First-principles data

hydrogenated a-SiCN containing 21 atom % H (Si$_{46}$N$_{32}$C$_{26}$H$_{28}$ supercell), one CH4 molecule by PBE0-D3(BJ) on r2SCAN+rVV10 geometries (remark: not checked against measurements; the glass is a bond-switching model; for the intact gas, which may also react with the glass; in some cells counted from a lower form of the glass) -> median E$_a$ for diffusion (highest transition state on the easiest route through the glass vs. the most stable site, n = 5 cells) 2.55 eV
H-containing amorphous SiBCN (8 at.% H, simulated as Si$_{28}$B$_{24}$N$_{54}$C$_8$H$_{10}$), one NH3 molecule, at one cell's bottleneck, in a ring of 6 Si, 3 B, 2 C and 7 N atoms, centred 1.44 Å from the nearest atom of the undisturbed glass, closest contact N to H 1.99 Å by r2SCAN on r2SCAN+rVV10 geometries (remark: not checked against measurements; the glass is a bond-switching model; for the intact gas, which may also react with the glass; counted from a lower form of the glass) -> migration barrier from the lowest-energy site to the highest saddle point on the most favorable path through the glass 3.12 eV